Si(100)-(2×1), with one NH2 and one H on each dimer, and every NH2 on the same side of the row, band of the Si-N stretch of NH2 bonded to Si (mixed with the motion of the slab's own bonds; 2 modes per cell) at the reacting site before the step N-H* + HfCl4 → N-HfCl3* + HCl, 1.2 nm² cell by PBEsol (remark: not checked against measurements; rough, from few k-points) => IIR per cell (in-plane, x + y) 69 km/mol
α-cristobalite SiO2(101) surface with 4.9 single silanol groups per nm², band of the symmetric C-H stretch of CH2 bonded to C and Si (one mode per cell) at the reacting site after the step O-H* + Si(nPr)Cl3 → O-Si(nPr)Cl2* + HCl, 1.6 nm² surface cell by r2SCAN+rVV10 (remark: not checked against measurements; the product may have lower forms) => infrared band strength per cell for out-of-plane polarisation 0.3 km/mol
β-Si3N4(0001) with surface densities of 6.0 nm⁻² for NH2 and 6.0 nm⁻² for NH, band of the symmetric N-H stretch of weakly hydrogen-bonded NH2 bonded to Si (the higher in wavenumber of 2 such; 3 modes per cell) at the reacting site after the step N-H* + MoCl5 → N-MoCl4* + HCl, 1.5 nm² surface cell by r2SCAN+rVV10 (remark: not checked against measurements; the product may have lower forms) => infrared band strength per cell for out-of-plane polarisation 29 km/mol